First-principles data

Task: estimate the r2SCAN result for YCoSiN in P4/nmm, tetragonal.
Answer: mean Bader basin volume (Y) 13.6 Å³, mean Bader basin volume (Co) 13.8 Å³, mean Bader basin volume (Si) 10.4 Å³ and mean Bader basin volume (N) 16.1 Å³

Task: estimate the r2SCAN result for Sr$_2$Pd$_2$Ge in C2/c, monoclinic.
Answer: nearest neighbours (Pd–Ge) 2.60 Å and nearest neighbours (Sr–Pd) 3.12 Å

Task: estimate the r2SCAN + SOC result for Cs3GeTe3 in C2/c.
Answer: r2SCAN gap with the coupling 1.37 eV

Task: estimate the r2SCAN result for LaY2In in P4/mmm.
Answer: reflectance (450 nm) 57 %, reflectance (550 nm) 55 %, reflectance (633 nm) 53 % and reflectance (650 nm) 54 %

Task: estimate the r2SCAN+rVV10 result for Ba6BiAs2P in P21/c.
Answer: hole mass (along b) 2.0 m_e, hole mass (along a) 2.4 m_e and hole mass (normal to the ab plane) 8.1 m_e

Task: estimate the r2SCAN+rVV10 shifted to the HSE06 gap result for SrBiBSe$_4$ in C2/m, monoclinic.
Answer: refractive index at long wavelengths 2.80, electronic permittivity 7.86, refractive index at 589 nm 3.27, birefringence at long wavelengths 0.512, birefringence at 589 nm 0.996 and onset of direct absorption at 1 per μm 2.26 eV

Task: estimate the r2SCAN result for CaMg$_3$Ga$_4$ in P4/mmm, tetragonal.
Answer: shear modulus 19.5 GPa, Young's modulus 51.7 GPa, Poisson ratio 0.33, density 4.09 g/cm³, hydrostatic bulk modulus 49.6 GPa and universal anisotropy index 1.3

Q: What does r2SCAN+rVV10 give for Tl$_2$TaBr$_2$Cl$_4$ in C2/m, monoclinic?
A: The nearest neighbours (Ta–Cl) is 2.39 Å, the nearest neighbours (Ta–Br) is 2.59 Å and the nearest neighbours (Tl–Br) is 3.40 Å.

Task: estimate the r2SCAN result for Hf$_3$Zr$_3$FeGa$_2$ in P$\bar{6}$2m, hexagonal.
Answer: net magnetic moment 0.00 μB/atom

Q: What does r2SCAN give for Sr5Ga4 in C2/m?
A: The formation energy is -0.41 eV/atom.

Task: estimate the r2SCAN+U result for Rb$_2$Co$_2$PaO$_6$ in Cm, monoclinic.
Answer: net magnetic moment 0.09 μB/atom

Task: estimate the r2SCAN+rVV10 result for C$_8$H$_6$Cl$_2$O$_2$ in P$\bar{1}$, triclinic.
Answer: formation energy -0.27 eV/atom

Task: estimate the r2SCAN result for Ca$_5$Mg in C2/m, monoclinic.
Answer: mean Bader basin volume (Ca) 27.7 Å³ and mean Bader basin volume (Mg) 87.1 Å³

Q: What does r2SCAN give for Zr3Mn2Ga6 in Pmmn?
A: The formation energy is -0.55 eV/atom.

Q: What does r2SCAN give for Y$_2$Cu$_4$ZnSi$_3$ in P$\bar{4}$m2, tetragonal?
A: The colour CIELAB (L*) is 72, the colour CIELAB (a*) is 6, the colour CIELAB (b*) is 0.00 and the colour CIELAB (C*) is 6.

Task: estimate the r2SCAN+rVV10 result for Cs$_4$KBr$_5$ in I4/mmm, tetragonal.
Answer: electron density of states mass 0.39 m_e, effective density of conduction states at 300 K 6e+18 per cm³, distance to the next conduction band 0.34 eV, hole mass 8.0 m_e, hole density of states mass 15 m_e and effective density of valence states at 300 K 1.4e+21 per cm³

Q: What does r2SCAN give for AgOF in P$\bar{1}$, triclinic?
A: The bulk modulus is 30 GPa.

Q: What does r2SCAN+rVV10 give for Ba$_2$ScPuS$_6$ in P2$_1$/c, monoclinic?
A: The mean electron effective mass is 9.00 m_e.

Q: What does r2SCAN give for SrPtP$_2$ in Cmcm, orthorhombic?
A: The field gradient Vzz (Sr) is -2.42 ×10²¹ V/m², the field gradient's asymmetry (Sr) is 0.57, the quadrupole coupling size (Sr) is 17.8 MHz, the highest NQR line (Sr) is 2.90 MHz, the field gradient Vzz (P) is 6.24 ×10²¹ V/m² and the field gradient's asymmetry (P) is 0.21.

When K2ThF6 (phase not stated) is measured, the refractive index is 1.488 (at 589 nm, middle principal value).
Task: estimate the r2SCAN shifted to the HSE06 gap result for potassium thorium fluoride (K2ThF6) in P-62m.
Answer: refractive index at long wavelengths 1.50, electronic permittivity 2.24, refractive index at 589 nm 1.50, birefringence at long wavelengths 0.003, birefringence at 589 nm 0.003 and Abbe number 97

Q: What does r2SCAN give for CaMn$_4$In$_8$ in I4/mmm, tetragonal?
A: The net magnetic moment is 1.14 μB/atom.

Q: What does r2SCAN give for Y2ScAl6 in P6/mmm?
A: The interband ε2 (3 eV) is 19 and the interband ε2 (5 eV) is 7.0.

Q: What does r2SCAN+U shifted to the HSE06 gap give for Ca2TiTaO6 in C2/m?
A: The computed onset above band gap is 0.80 eV, the onset of direct absorption at 10 per μm is 2.92 eV, the direct absorption at 589 nm is 0.56 per μm and the efficiency of an ideal solar cell 0.5 μm thick by direct absorption is 12.5 %.

Q: What does r2SCAN+U+rVV10 give for KPbCrCl$_6$ in P312, trigonal?
A: The electron density of states mass is 11 m_e, the effective density of conduction states at 300 K is 9.7e+20 per cm³, the distance to the next conduction band of its spin is 0.02 eV, the hole mass is 16 m_e, the hole density of states mass is 15 m_e and the effective density of valence states at 300 K is 1.5e+21 per cm³.

Q: What does r2SCAN give for Sr$_6$Cu$_2$Sn$_7$ in C2/m, monoclinic?
A: The nearest neighbours (Cu–Sn) is 2.72 Å, the nearest neighbours (Sn–Sn) is 2.91 Å, the nearest neighbours (Sr–Cu) is 3.35 Å and the nearest neighbours (Sr–Sn) is 3.40 Å.

Q: What does r2SCAN+rVV10 give for NaBaNbSe$_4$ in P2$_1$/m, monoclinic?
A: The nearest neighbours (Nb–Se) is 2.37 Å, the nearest neighbours (Na–Se) is 3.09 Å and the nearest neighbours (Ba–Se) is 3.23 Å.

Q: What does r2SCAN give for Ca2Cu3Al5 in Ibam?
A: The mean Bader charge (Ca) is 1.36 e, the mean Bader charge (Cu) is -1.91 e and the mean Bader charge (Al) is 0.60 e.

Q: What does r2SCAN give for La$_6$Al$_2$O in Fm$\bar{3}$m, cubic?
A: The shear modulus is 26.7 GPa, the Young's modulus is 65.9 GPa, the Poisson ratio is 0.24, the density is 5.80 g/cm³, the hydrostatic bulk modulus is 41.5 GPa and the universal anisotropy index is 0.03.

Q: What does r2SCAN give for Sc4RhCu2Al in R-3m?
A: The reflectance (450 nm) is 43 %, the reflectance (550 nm) is 45 %, the reflectance (633 nm) is 49 % and the reflectance (650 nm) is 50 %.

Q: What does HSE06 give for Sr$_3$Ca$_5$Mn$_8$O$_{21}$ in P1, triclinic?
A: The sizes of the largest moments within atomic spheres (Mn) is 3.29 μB and the sizes of the largest moments within atomic spheres (O) is 0.13 μB.

Task: estimate the r2SCAN result for K$_2$AgGa$_3$F$_{12}$ in R$\bar{3}$m, rhombohedral.
Answer: mean Bader charge (K) 0.93 e, mean Bader charge (Ag) 0.81 e, mean Bader charge (Ga) 2.21 e and mean Bader charge (F) -0.77 e

Q: What does r2SCAN give for Sc$_4$RhTe in Pnma, orthorhombic?
A: The states at the Fermi level per eV per atom of its element (Sc 3d) is 0.82, the states at the Fermi level per eV per atom of its element (Rh 4d) is 0.19, the states at the Fermi level per eV per atom of its element (Te 5s) is 0.006 and the states at the Fermi level per eV per atom of its element (Te 5p) is 0.035.